Calculated properties

Compound	Case	Method	Remark	Result
reaction CrOF2(g) + e⁻ → CrF2(g) + O⁻(g)	-	CCSD(T)//ωB97X-D3(BJ)	not checked against measurements; some of this molecule's thresholds have a large triples correction	thermochemical threshold at 0 K 3.76 eV
the gas-phase reaction Sc(MeCp)3 → Sc(cyclo[C(CH2)CHCHCHCH])(MeCp) + cyclo[C(CH3)CHCH2CHCH]	-	r2SCAN-D4//PBE0-D3(BJ)	the same calculation in ωB97M-V missed its lab check on main-group barriers; the saddle lies below the separated products; a bond opens before this saddle, over an unknown barrier	enthalpy of activation at 298 K for a single step 150.0 kJ/mol
dissociative ionization of gaseous ZnCl2(PH3) to ZnCl2⁺ + PH3 + 2e⁻ by electron impact	-	ωB97M-V//ωB97X-D3(BJ)	not checked against measurements	thermochemical threshold at 0 K 12.11 eV
isolated neutral Be–Cr atom pair	lowest unrestricted SCF solution located	scalar-relativistic r2SCAN	-	⟨S²⟩ value at R = 1.3 Å 6.24; ⟨S²⟩ value at R = 1.4 Å 6.31; ⟨S²⟩ value at R = 1.5 Å 6.40; ⟨S²⟩ value at R = 1.6 Å 6.52; ⟨S²⟩ value at R = 1.8 Å 12.02; ⟨S²⟩ value at R = 2 Å 12.03
the aqueous cleavage of the Ge-O bond of Ge(OH)F2-OGe(OH)3 (a cluster model of GeO2) by HF with H3O⁺	3 further explicit waters, etchant at 1 mol/L, its parts already together, associative path	ωB97M-V/C-PCM//B3LYP-D4	this method missed its lab check	free energy of the pre-reaction complex with respect to the isolated reactants at 25 °C 52.2 kJ/mol; relative free energy ΔG of the adduct IM1 at 25 °C (separated reactants taken as zero) 5.8 kJ/mol; Gibbs free energy of TS2 (Ge–O bond formation) relative to the separated reactants at 25 °C 29.7 kJ/mol; Gibbs free energy of the second intermediate (adduct) relative to the separated reactants at 25 °C -2.8 kJ/mol; Int3 adduct free energy vs. free reactants (25 °C) -9.3 kJ/mol; Gibbs free energy of TS4 (Ge–O cleavage and H transfer) relative to the separated reactants at 25 °C 22.5 kJ/mol
wurtzite Al0.67Sc0.33N with Ga on 16.7% of the cation sites	(0001) film at +3% biaxial strain, one quasi-random Al24Sc16Ga8N48 cell	DFT-PBEsol	the same calculation in r2SCAN+rVV10 missed its lab check	in-plane optical dielectric constant (perpendicular to c) 5.72; ion-clamped dielectric constant parallel to c 6.11
amorphous In-Ga-Zn oxide (In:Ga:Zn = 3:1:1)	Ga atom (bonded to 5 O; 2.85 Å from the defect) at interstitial H (charge +1; as a hydroxyl; nearest metals In at 2.6 Å, In at 2.7 Å, In at 2.8 Å, Ga at 2.8 Å and In at 3.0 Å)	HSE06 on r2SCAN geometries	such values missed their lab check; a learned potential made the glass	⁷¹Ga quadrupolar coupling constant C_Q 15.7 MHz
Ru(0001), with a quarter layer of O in hcp hollows (2×2)	Si atom (in HISi; bonded to H and I, and to O and Ru of the surface) of reacted SiH2I2 (split into HISi (on O and Ru), H (on Ru) and I (on Ru)), coverage 0.99 per nm²	r2SCAN+rVV10	other products may be lower	bonded Si–H distance 1.49 angstrom; bonded Si–I distance 2.63 angstrom; Si(adsorbate)-O(surface) bond distance 1.62 angstrom; Si(adsorbate)-Ru(surface) bond distance 2.38 angstrom; height above the topmost non-hydrogen atom of the adsorbate-free surface 0.9 angstrom
CH3CCH adsorbed on Si-terminated Mo3Si(110)	-	detailed balance with unit sticking on optB88-vdW//rev-vdW-DF2	the same calculation in rev-vdW-DF2 missed its lab check on binding energies	log10(k_d/s⁻¹) for desorption at 200 °C -4.6; log10(k_d/s⁻¹) for desorption at 300 °C -0.8; log10(k_d/s⁻¹) for desorption at 400 °C 1.9
isolated neutral Na–Sn atom pair	lowest state identified, atoms colliding head-on, vs. initial relative kinetic energy	scalar-relativistic ωB97M-V	not checked against measurements	turning-point distance for a collision energy of 1000 eV 0.511 angstrom; turning-point distance for a collision energy of 3000 eV 0.3409 angstrom
Mo(CO)(NO) on Mo(321)	-	RPBE//rev-vdW-DF2	the same calculation in rev-vdW-DF2 missed its lab check; some starts fell apart, so it may be short-lived	energy of formation from Mo(s), CH4(g), H2O(g), NH3(g) and H2(g) 2.19 eV
aqueous conversion of [In(C6H4O2)(H2O)4]⁺ (octahedral, singlet, ligand bound by 2 phenolic O) to [In(C6H5O2)(OH)(H2O)3]⁺ (octahedral, singlet, ligand bound by 1 phenolic O and 1 phenolic OH, protonated at coordinated phenolic O)	balanced by liquid water; ligand, in any protonation state: catecholate	PBE0-D3(BJ)/SMD//B3LYP-D4 with no outer waters	not checked against measurements	standard free energy change ΔG° at 25 °C 21.9 kJ/mol
gaseous Zn(dmae)	name: (2-dimethylaminoethoxo)zinc	binary-encounter-Bethe (BEB) theory on Hartree-Fock orbitals with an ωB97M-V threshold	not checked against measurements	50 eV total electron ionisation (EI) cross-section 15.0 Å²; 70 eV total electron ionisation (EI) cross-section 16.2 Å²; 100 eV total electron ionisation (EI) cross-section 16.2 Å²; 200 eV total electron ionisation (EI) cross-section 13.4 Å²; 500 eV total electron ionisation (EI) cross-section 8.34 Å²; 1000 eV total electron ionisation (EI) cross-section 5.22 Å²
CH2CN* → CH2* + CN* step on the Ni-terminated (100) facet of δ-Ni2Si, indexed with b < a < c	-	RPBE//rev-vdW-DF2	-	activation barrier relative to the adsorbed reactant 1.21 eV
amorphous In-Ga oxide (In:Ga = 3:1)	O atom (bonded to 3 In and 1 Ga at 1.99 to 2.21 Å), defect-free, quenched sample 1	r2SCAN with semicore states	such values missed their lab check; a learned potential made the glass	C_Q (e²qQ/h) of ¹⁷O -2.02 MHz
H3O⁺-assisted hydrolysis of Hf(OH)3–OHf(OH)3 (a cluster mimicking HfO2) at the Hf–O bond in water	1 further explicit water, etchant at 1 mol/L, hydrolysis	ωB97M-V/SMD//B3LYP-D4	this method missed its lab check; the change with temperature is unreliable; the metal has fewer neighbors than in many solids, so may react far more easily than its film; the metal may hold too few waters; with so few waters the separated reactants lie too high, so the etchant seems too reactive; ωB97M-V's barriers on metals are below measured ones; forms with a further bridge, which can be much lower, were left out	ΔG‡ at 80 °C (maximum rise in G from the reactants or any prior minimum) 62.1 kJ/mol; lg(k/s⁻¹) per bond from Eyring theory at 80 °C and c(etchant) = 1 mol/L 3.7; ΔG‡ at 160 °C (maximum rise in G from the reactants or any prior minimum) 64.1 kJ/mol; lg(k/s⁻¹) per bond from Eyring theory at 160 °C and c(etchant) = 1 mol/L 5.2
F-terminated α-Al2O3(0001) (15.3 F/nm²)	reaction Al* + 3 F* + 2 HBr(g) → Al vacancy + AlFBr2(g) + 2 HF(g) at a top Al atom (originally bonded to 3 O and 3 F), in-plane supercell area: 1.37 nm2	r2SCAN+rVV10	this method missed its lab check on which materials etch	overall reaction energy per atom removed 5.30 eV
the reaction SiH4* → SiH3* + H* on Si-terminated tetragonal MoSi2(112) precovered with 4.0 N(CH3)2 per nm²	1.24 nm² cell	optB88-vdW//rev-vdW-DF2	the same calculation in rev-vdW-DF2 missed its lab check on clean surfaces' barriers; the saddle has no imaginary mode on a rigid slab	activation barrier relative to the adsorbed reactant 1.03 eV; transition-state energy referenced to the vapour-phase reactant 0.71 eV; difference in gas-referenced transition-state energy between the covered and clean surfaces (covered − clean) 0.43 eV
the gas-phase ion-pair formation e⁻ + Si(CF3)3 → Si(CF3)2⁺ (rearranged) + CF3⁻ + e⁻	-	r2SCAN-D4//ωB97X-D3(BJ)	not checked against measurements	thermochemical threshold at 0 K 8.38 eV
Al(CH3CH(CH2)CH3)Cl2 adsorbed on Al-terminated RuAl(100)	-	r2SCAN+rVV10//rev-vdW-DF2	the same calculation in rev-vdW-DF2 missed its lab check on binding energies	Gibbs adsorption energy within the harmonic approximation at 200 °C and 10 Pa -1.02 eV; Gibbs adsorption energy within the harmonic approximation at 300 °C and 10 Pa -0.73 eV; Gibbs adsorption energy within the harmonic approximation at 400 °C and 10 Pa -0.44 eV
InMe3 adsorbed on a free monolayer of MoS2, with one top S in 16 missing	coverage 0.72 per nm², intact	r2SCAN+rVV10	-	d_min(In_ads-S_surf) 2.95 angstrom; maximum change in In–C bond length upon adsorption 0.012 angstrom
isolated neutral Zn–Pb atom pair	lowest state identified, atoms colliding head-on, vs. initial relative kinetic energy	scalar-relativistic MP2	not checked against measurements	turning-point distance for a collision energy of 300 eV 0.921 angstrom
the gas-phase dissociative ionization e⁻ + Ga(NH2)2 → Ga(NH2) + NH2⁺ + 2 e⁻	-	ωB97M-V//ωB97X-D3(BJ)	not checked against measurements	thermochemical threshold at 0 K 12.67 eV
amorphous In-Ga-Zn oxide (In:Ga:Zn = 3:1:2)	O atom (bonded to 1 Ga and 2 Zn; to 2 Ga and 1 Zn without the defect; 2.90 Å from the defect) at an O vacancy holding one H (charge +1; as H on metal; the missing O was bonded to 1 In, 1 Ga and 2 Zn; nearest metals Ga at 1.7 Å, In at 2.2 Å, Zn at 2.9 Å, Zn at 3.0 Å and Zn at 3.0 Å)	DFT (r2SCAN)	not checked against measurements; a learned potential made the glass; includes a lasting rearrangement of the glass; without the cell's charged background, about 0.2 eV higher per unit of positive charge; with the core hole its sign may differ	initial-state O 1s binding energy relative to the average for oxygen in the defect-free film -0.01 eV; initial-state O 1s core-level binding energy shift relative to the same atom in the defect-free structure -0.05 eV